A vanadium-for-Ga substitution in cubic ordered Ga₀.₂₅Al₀.₇₅P [P-43m, cubic] (alloy with ordered site occupancies) was studied in DD-RSH-CAM, where its distance from the V atom to its nearest neighbour, P (charge 0) equals 2.40 Å, its displacement of the V atom from the lattice site (charge 0) equals 0.01 Å, its distance from the V atom to its nearest neighbour, P (charge -1) equals 2.46 Å and its displacement of the V atom from the lattice site (charge -1) equals 0.12 Å.